Simulation summary

According to DFT-LDA, Cu_Al (site 2 of 2) in rhombohedral tetraaluminium tricarbide in R-3m (1/16 substitution) (remark: doubtful: it includes the strain energy of another functional's geometry) has a substitution energy E_sub of 3.09 eV.

At the DFT (PBEsol) level, a (100) film of TiPdNiAu (about 8 Å thick, with Ag for the outermost Au) shows a calculated band gap of 0.00 eV.

At the DFT (r2SCAN) level, a neutral Pt-on-Ge antisite (site 2 of 3) in Ba2Pt3CuGe4 in P-4m2 (30-atom cell) shows a DOS within ~0.4 eV of E_F of 0.511 states/eV per atom.

At the r2SCAN+D3(BJ) level, a 2D slab of TaZrHf2Se8 in Pm (1 monolayer) shows a cleavage energy E_cl of 0.37 J/m².

According to hybrid DFT (HSE06), the (11-20) surface plane of Cd3Mg2SSe4 in R3m (t_film = 8.4 Å) has a mean nearest-neighbour distance of 2.527 Å, a slab thickness between the outermost nuclei of 6.970 Å and a closest atom–atom distance of 2.385 Å.

At the PET-OMat-S (machine-learned potential) level, V_Pt (q = 0) (next to 8 Fe and 4 Ni) in Ni3Pt2Fe3 in P4mm (32-atom cell, chemical potentials of the pure elements) shows a ΔE_f of 2.40 eV.

At the PBEsol+D3(BJ) level, Al2PbSrO6 in Fm-3m shows an enthalpy of formation of -2.44 eV atom⁻¹.

At the DFT-LDA level, a 2D slab of SnZr4Se10 shows an electron affinity χ of 5.67 eV.

At the TASK level, Cr_Mg in MgB4 (magnesium tetraboride) in Pnma (1/8 substitution) (remark: doubtful: the moment doesn't fit the electron count, so bands are partly filled on this k-mesh) shows a calculated highest occupied to lowest unoccupied eigenvalue gap of 0.000 eV.

At the DFT-LDA level, CdPb2O2I2 in C2/m shows a hole effective mass (harmonic mean over directions) of 1.103 m₀.

According to DFT (r2SCAN), Mn_Rb (q = 0) in Mn3Rb2Se4 in Ibam (36-atom cell, chemical potentials of the pure elements) (remark: not the ground state) has a ΔE_f of 3.84 eV.

According to DFT (PBEsol), ZnVO3 in P-1 has an enthalpy of formation of -1.92 eV atom⁻¹.

At the LDA+U level, Sn2FeSr2BaO9 in P-3m1 shows a DOS within ~0.4 eV of E_F of 0.245 states/eV per atom, a spin polarisation near the Fermi level of 35.32 % and a maximum site-projected spin moment of 3.769 Bohr magnetons.

According to HSE12s, Ag2Ga in P-62m has a calculated band gap of 0.00 eV.

According to rVV10, a 2D slab of ScSiSe3 in R-3 (4L) (remark: doubtful: the result may have an error that comes from the set-up or the analysis) has an electron band mass of 0.69 m₀.

At the DFT (r2SCAN) level, Pd3Fe in I4/mmm shows a calculated band gap of 0.00 eV. Measurements on Pd3Fe (Pm-3m) find a band gap of 0 eV (a metal, no gap).

At the r2SCAN+rVV10+SOC level, the (11-20) surface plane of InSbSe2 in R-3m (t_film = 18.7 Å) shows a calculated band gap of 0.00 eV.

At the PET-MAD-S 1.6 (machine-learned potential) level, ordered Ta0.8Nb0.2W in P4/mmm (remark: without LO-TO splitting) shows a highest phonon wavenumber at q = 0 (without LO–TO splitting) of 206 cm-1.

At the rVV10 level, Ni4Ca3Si4N3 in I4/mmm shows a DOS within ~0.4 eV of E_F of 0.276 states/eV per atom.

At the DFT (r2SCAN) level, the (10-10) surface of Pd5AgSn3 in P63/mcm (13.7 Å film) (remark: doubtful) shows a DOS within ~0.2 eV of E_F of 0.372 states/eV per atom.

At the DFT (PBEsol) level, Fe_Si (site 1 of 3) in orthorhombic barium silicide in Pnma (1/32 substitution) shows a total magnetization of the cell of 4 Bohr magnetons and a maximum site-projected spin moment of 2.590 Bohr magnetons.

According to DFT (r2SCAN), Cd substituting for Zn in SrPt2ZnIn in I-4m2 (1 in 5) has a lattice parameter a of 4.294 Å, a unit-cell parameter c of 11.75 Å, a ⟨d_NN⟩ (dopant site, 8-fold coordination) of 2.924 Å and a change in average atomic volume of 1.295 %.

At the DFT (r2SCAN) level, Ga_Sr (q = 0) in Ga2Ag3Sr in P-1 (24-atom simulation cell) shows a DOS within ~0.4 eV of E_F of 0.409 states/eV per atom.

According to DFT (PBEsol), the (0001) surface plane of Sn3Ni in P63/m (t_film = 5.9 Å) has a WF of 4.41 eV.